Ta5W3 [Im-3m] was studied in RPA@r2SCAN, where its alloy formation energy referenced to the Im-3m phases of tungsten and tantalum equals -50.92 meV/atom.